Simulation summary

compound & symmetry & case & functional & remark & result \\
\hline
B$_{6}$N$_{3}$P$_{2}$As & No. 156 & neutral N antisite on the P site (NP) (site 2 of 2), supercell size: 48 atoms & r²SCAN & - & mean outward relaxation of the nearest neighbours around the defect -0.204 Å; maximum atomic displacement in the host lattice 0.228 Å \\
HgZn$_{2}$S$_{2}$Se & No. 156 & neutral Zn antisite on the Hg site (ZnHg) (next to 1 S and 3 Se), relative to the pure elements, supercell of 36 atoms & GGA-PBEsol & - & defect formation enthalpy ΔH$_{f}$ -1.25 eV \\
Rh$_{5}$Zn & - & thin film exposing the (101) face, slab thickness ca. 10 Å, Miller indices {331} in the underlying cubic lattice, Ir substitution at the outermost Rh positions & LDA & - & work function Φ 5.01 eV \\
Zr$_{2}$Cu$_{2}$GeSiP$_{2}$ & No. 115 & - & HSE06 & - & electronic DOS in a window of about ±0.4 eV centered on the Fermi energy 0.113 states/eV per atom \\
InGeTe3 & P-31m & sheet, 1 layer & r²SCAN & - & theoretical electronic band gap 1.28 eV \\
MnPt$_{7}$ & No. 139 & neutral Mn vacancy (VMn), supercell size: 32 atoms & r²SCAN & doubtful & total magnetic moment per cell 6.012 Bohr magnetons \\
SrPdAg4 & P-6m2 & neutral Sr vacancy, 36-atom cell & HSE03 & - & electronic DOS in a window of about ±0.4 eV centered on the Fermi energy 0.240 states/eV per atom \\
1T-titanium ditelluride & - & Au dopant on a Ti site (AuTi), substituted fraction x = 1/9 & vdW-DF3-opt1 & - & ΔE$_{sub}$ 2.86 eV \\
Ti2RuB2 & P4/mbm & (100) surface, 5.8 Å film & r²SCAN+rVV10 & - & work function Φ 3.91 eV \\
Cd$_{3}$Hg$_{4}$STe$_{6}$ & No. 8 & Li dopant on a Hg site (LiHg) (site 4 of 4), doped with 12.5% lithium & HSE06 & - & theoretical largest spacing between adjacent energy levels near the Fermi level 0.744 eV; theoretical electronic gap between occupied and empty levels 0.000 eV \\
SrRhGa$_{3}$ & No. 107 & (100) facet, film thickness 10.8 Å & WC & - & work function Φ 3.63 eV \\
NiCu$_{3}$ & - & thin film exposing the (001) face, ~13 Å slab cut parallel to the {10-10} planes of the hexagonal parent structure & HSE06 & - & electronic DOS in a window of about ±0.2 eV centered on the Fermi energy 0.272 states/eV per atom \\